K on Ba's site in Ba3TiS5 (space group I4/mcm) (site 8h at 0.16 0.66 0) was studied in r2SCAN+rVV10 with HSE06 band edges, where its photoluminescence linewidth at 300 K for recombination of a conduction-band electron with the defect in charge state 0 equals 0.30 eV.
SrCuSn₂(001) (space group Cmcm, #63) (SrCuSn₂-terminated, with SrCuSn₂ beneath) was studied in r²SCAN, where its average surface stress (fxx + fyy)/2 (positive in tension) equals 1.9 N/m.
Substitutional F on the O site in La₃YO₆ (space group R3̄, #148) (18f site at (0.03, 0.21, 0.41), most favorable growth conditions for the defect) was studied in r2SCAN with HSE06 band edges, where its defect formation enthalpy with the Fermi energy at midgap equals -1.26 eV.
Within r2SCAN with HSE06 band edges, substitutional Mg on the Y site in Ba₃Y₂O₆ (space group I4/mmm, #139) (growth conditions most conducive to defect formation) is found to have a charge-state +1 formation energy (EF at the VB maximum) of 0.43 eV, a charge-state 0 formation energy (EF at the VB maximum) of 0.95 eV and a charge-state -1 formation energy (EF at the VB maximum) of 1.86 eV.
A native S interstitial in SrAu₂S₂ (space group I4₁/amd, #141) was studied in r2SCAN+rVV10 with HSE06 band edges (remark: further charges may be stable), where its transition level (0/2-) above Ev equals 2.04 eV and its transition level (0/2-) below Ec equals 0.39 eV.
Within r²SCAN, YCrO₄F(110) (space group C2/m, #12) (terminated by half a plane of O, with half a plane of O and Cr beneath, from the bulk band edges) is found to have an electron affinity χ of 5.95 eV.
PaCl₄(100) (space group I4₁/amd, #141) (Cl-terminated, with PaCl₂ beneath, from the bulk band edges) was studied in r2SCAN+rVV10, where its ionisation energy equals 6.33 eV.
Sr migration by the vacancy mechanism in Sr2Nb2O7 (space group Cmc21) (charge: 2, path: the easiest) was studied in HSE06 on a learned potential's paths, where its migration energy barrier equals 2.83 eV.